Computed values

Compound & Symmetry & Theory & B$_0$ [GPa] \\
\hline
CaGa$_2$GePd & #107 & optB88-vdW & 62 \\
In3Al2SbAs4 & R3m & PBEsol & 57 \\